Calculated properties

| Formula | Symmetry | Theory | E<sub>f</sub> [eV per atom] |
|---|---|---|---|
| Fe<sub>5</sub>Ge | P4/mmm | r2SCAN+rVV10 | 0.0 |